Computed values

r2SCAN+SOC predicts that Ag3VS3Se (space group R3m) (remark: doubtful) has an electron effective mass of 4.00 m_e.
PBEsol gives calcium tin telluride (CaSn2Te3) (space group Immm) an electron effective mass of 0.12 m_e.
PBEsol predicts that Ba2SnO4 (space group Fddd) has an electron effective mass of 0.40 m_e.
PBEsol predicts that aluminum hafnium oxide (Al2Hf2O7) (space group C2/m) has an electron effective mass of 0.51 m_e.
LDA gives CaMg5As4 (space group P-3m1) an electron effective mass of 0.36 m_e.
TASK predicts that Cd2SnSe3S (space group Cm) has an electron effective mass of 0.30 m_e.
PBEsol+D3(BJ) predicts that calcium aluminum sulfide (CaAl2S4) (space group P-42m) has an electron effective mass of 0.47 m_e.
TM gives zinc mercury oxide (ZnHg2O3) (space group Cc) an electron effective mass of 0.36 m_e.
r²SCAN gives ordered FrCs0.5K1.5Br3 (space group C2/m) an electron effective mass of 0.37 m_e.
HSE06 gives LaBr2Cl (space group Cmcm) an electron effective mass of 2.11 m_e.
PBEsol predicts that ordered AlP0.375As0.5Sb0.125 (space group Pm) has an electron effective mass of 0.30 m_e.
PBEsol predicts that ordered Zn0.5Cd0.5P2 (space group Pc) has an electron effective mass of 0.54 m_e.
r²SCAN gives lithium zirconium rhodium germanide (LiZrRhGe) (space group F-43m) (remark: doubtful) an electron effective mass of 4.96 m_e.
r²SCAN predicts that lithium calcium silicide (Li2CaSi) (space group F-43m) has an electron effective mass of 0.36 m_e.
PBEsol gives sodium strontium niobium oxide (NaSr2Nb3O10) (space group P4/mmm) an electron effective mass of 0.40 m_e.
optPBE-vdW gives calcium yttrium copper selenide (CaYCuSe3) (space group Cmcm) an electron effective mass of 0.81 m_e.